bare amorphous HfO2, reaction [C6H5N]H* + Ru(EtCp)2 → [C6H5N]Ru(EtCp)* + EtCpH (Ru(EtCp)2 = bis(ethylcyclopentadienyl)ruthenium) at a full inhibitor layer of aniline (bound by aniline → C6H6N* + H*; 1.7 per nm²), 1.19 nm² cell, gas at 10 Pa / transition-state theory on optB88-vdW//r²SCAN+rVV10 (remark: not checked against measurements; one patch of a glass that a learned potential made; with estimated vibrations) / log10 of the reverse rate constant in s⁻¹ at 250 °C 4.5 / k_B T² d ln k_des/dT for the gaseous product at 250 °C 0.68 eV / base-10 logarithm of the product desorption rate constant in s⁻¹ at 250 °C 11.1 / log10 of the reactive sticking coefficient at 250 °C -24.0
clean (100)-oriented TiN surface, reaction Ru(tmm)(CO)3 → Ru(tmm)(CO)2* + CO* (Ru(tmm)(CO)3 = tricarbonyl(trimethylenemethane)ruthenium) at a full inhibitor layer of diethyl disulfide (bound by Et2S2 → 2 C2H5S*; 2.8 per nm²), cell footprint 1.78 nm², gas pressure set to 10 Pa / transition-state theory on rev-vdW-DF2//r²SCAN+rVV10 (remark: not checked against measurements; with estimated vibrations) / log10 of the reverse rate constant in s⁻¹ at 250 °C -0.6